Relaxed structures from a DFT study of Ca on Ga's site next to interstitial Li in Ga2O3 (C2/m); on the Ga site with 6 O at a mean 2.00 Å

They can include metastable forms, forms that only their symmetry keeps from distorting, and reference structures, such as a clean host or a free molecule. Many lattices were held, and may come from another functional. Learned potentials proposed many of the starting structures, and made any amorphous part.

A supercell with the defect (1 Ca, 67 Ga, 1 Li and 102 O atoms, charge +1, net moment 1 μB), relaxed in HSE06:
171
Lattice="-3.3507 -4.5598 -11.2842 -1.3888 -12.1593 5.641 -10.8679 6.0797 -5.6454" pbc="T T T"
Ga -13.505 1.505 -15.273
O -13.072 -4.568 -13.515
O -13.076 -1.541 -13.506
O -13.035 1.497 -13.501
Ga -10.195 -3.043 -12.955
Ga -10.207 -0.008 -12.954
O -9.188 -4.548 -12.662
O -9.213 -1.525 -12.66
Ga -13.383 -6.095 -12.353
Ga -13.429 -3.06 -12.352
Ga -13.401 -0.017 -12.353
O -11.495 -6.1 -11.673
O -11.537 -3.055 -11.671
O -5.383 -4.556 -11.643
O -11.528 -0.004 -11.649
O -13.529 -4.593 -10.967
O -13.565 -1.498 -10.953
O -13.537 -7.63 -10.943
O -7.444 -6.072 -10.925
O -7.434 -3.033 -10.902
Ga -11.663 -7.609 -10.254
Ga -11.67 -4.573 -10.276
Ga -11.734 -1.547 -10.264
Ga -11.694 -10.637 -10.208
Ga -5.552 -6.09 -10.244
Ga -5.526 -3.068 -10.235
Ga -11.765 1.527 -10.231
O -9.851 -1.586 -9.95
O -9.763 -7.62 -9.924
O -3.637 -6.082 -9.921
O -9.779 -4.573 -9.928
O -9.878 1.557 -9.934
Ga -9.017 -0.003 -9.743
Ga -8.776 -9.138 -9.619
Ga -8.79 -6.093 -9.638
Ga -8.798 -3.058 -9.64
O -12.06 -12.169 -9.078
O -12.027 -9.12 -9.08
O -5.89 -7.597 -9.076
O -12.039 -6.084 -9.103
O -5.89 -4.572 -9.086
O -12.085 -3.065 -9.099
O -12.039 -0.015 -9.085
O -12.065 3.055 -9.074
O -5.793 -1.559 -9.033
Li -6.938 -0.234 -8.642
O -8.368 -6.06 -7.861
O -8.352 -3.012 -7.869
O -8.503 -0.008 -7.921
O -8.372 -12.184 -7.811
O -8.301 -9.127 -7.848
Ga -5.429 -10.675 -7.324
Ga -11.564 -9.121 -7.298
Ga -5.454 -7.593 -7.298
Ga -11.583 -6.073 -7.327
Ga -5.418 -4.581 -7.329
Ga -11.609 -3.041 -7.329
Ga -11.584 0.006 -7.311
Ga -11.592 3.048 -7.309
Ga -5.302 -1.573 -7.237
O -4.427 -12.184 -7.019
O -10.598 -10.659 -7.032
O -4.492 -9.131 -6.985
O -10.596 -7.586 -7.043
O -4.441 -6.088 -7.006
O -10.605 -4.547 -7.029
O -4.389 -3.103 -6.997
O -10.622 -1.527 -7.026
O -10.597 1.533 -7.03
O -10.577 4.555 -7.032
Ga -8.692 -10.642 -6.678
Ga -8.688 -7.596 -6.702
Ga -8.7 -4.539 -6.73
Ga -2.492 -3.063 -6.695
Ga -8.73 -1.527 -6.68
Ga -8.695 1.535 -6.708
Ga -8.697 -13.681 -6.644
O -6.792 -10.816 -6.073
O -6.78 -4.489 -6.056
O -6.768 -1.48 -6.067
O -6.746 -13.709 -5.987
O -12.91 -9.121 -6.003
O -6.809 -7.427 -6.041
O -12.889 -6.076 -5.988
O -6.785 1.505 -6.024
O -8.997 -9.119 -5.366
O -8.845 -6.045 -5.273
O -2.729 -4.571 -5.273
O -8.837 -3.015 -5.303
O -2.692 -1.522 -5.268
O -8.839 0.001 -5.32
O -8.84 3.029 -5.308
O -8.879 -12.22 -5.188
Ga -6.746 -12.203 -4.709
Ga -6.929 -5.936 -4.726
Ga -13.091 -7.588 -4.582
Ga -6.941 -2.977 -4.622
Ga -6.937 0.02 -4.618
Ga -6.964 3.034 -4.572
Ca -6.927 -9.156 -4.51
O -5 -15.207 -4.267
O -4.909 -12.158 -4.253
O -11.198 -7.568 -4.258
O -11.17 -4.541 -4.264
O -5.03 -3.01 -4.294
O -11.157 -1.518 -4.277
O -5.03 0.014 -4.252
O -11.16 1.517 -4.279
O -4.809 -9.123 -4.174
O -5.055 -6.098 -4.225
Ga -3.972 -13.71 -3.972
Ga -10.25 -9.109 -4.017
Ga -10.196 -6.06 -3.996
Ga -4.072 -4.544 -3.973
Ga -10.168 -3.032 -3.989
Ga -4.027 -1.501 -3.971
Ga -10.17 0 -4.001
Ga -10.177 3.034 -3.994
Ga -3.888 -10.646 -3.934
Ga -3.95 -7.571 -3.938
O -7.258 -4.493 -3.478
O -7.29 -1.485 -3.463
O -7.304 1.52 -3.447
O -7.304 -10.965 -3.292
O -7.34 -7.285 -3.214
O -9.692 -9.119 -2.255
O -3.553 -13.697 -2.194
O -3.536 -7.558 -2.155
O -9.667 -6.113 -2.233
O -3.575 -4.537 -2.211
O -9.686 -3.057 -2.224
O -3.578 -1.506 -2.2
O -3.59 1.538 -2.18
O -3.52 -10.654 -2.145
Ga -6.824 -4.536 -1.698
Ga -6.814 -1.508 -1.689
Ga -6.748 -10.68 -1.581
O -5.824 -9.101 -1.449
Ga -6.756 -7.542 -1.416
O -11.938 -4.581 -1.387
O -5.83 -3.025 -1.398
O -5.762 -12.191 -1.281
O -5.793 -6.021 -1.329
Ga -10.068 -7.611 -1.06
Ga -10.027 -4.571 -1.056
Ga -3.871 -12.174 -1.018
Ga -3.895 -9.108 -1.032
Ga -3.889 -6.042 -1.022
Ga -3.928 -3.025 -1.045
Ga -3.927 0.007 -1.045
O -8.147 -4.587 -0.383
O -2.043 -3.028 -0.356
O -2.035 -9.107 -0.342
O -8.186 -7.616 -0.311
O -2.029 -6.06 -0.346
O -10.213 -6.092 0.341
O -4.093 -10.615 0.383
O -4.105 -7.602 0.38
O -4.082 -4.546 0.37
Ga -2.211 -10.628 1.062
Ga -2.201 -7.6 1.051
Ga -2.201 -4.555 1.06
O -6.425 -9.122 1.334
O -6.422 -6.1 1.378
Ga -5.423 -10.63 1.686
Ga -5.427 -7.615 1.699
O -2.569 -12.143 2.216
O -2.553 -9.111 2.219
O -2.548 -6.086 2.198
Ga -2.089 -12.162 3.981
Ga -2.059 -9.142 3.974
